When an O atom (bonded to 2 In and 1 Ga; 3.83 Å from the defect) at interstitial H (charge -1; as H on metal; nearest metals Zn at 1.7 Å, Ga at 1.7 Å, Ga at 3.1 Å, In at 3.4 Å and In at 3.4 Å) in amorphous InGaZnO4 is calculated with r²SCAN (remark: not checked against measurements; a learned potential made the glass; usually not the lowest form at this charge; includes a lasting rearrangement of the glass; without the cell's charged background, about 0.2 eV higher per unit of positive charge; with the core hole its sign may differ), the initial-state O 1s core-level shift (CLS) from the mean O binding energy in the defect-free film is -0.14 eV and the initial-state O 1s core-level shift (CLS) from the same atom's binding energy in the pristine structure is -0.07 eV.